formula	space group	theory	density of states N(E) averaged over approximately E_F ± 0.2 eV [states/eV per atom]
tetragonal AgCu3Zn4	P4/mmm, No. 123	HSE06	0.206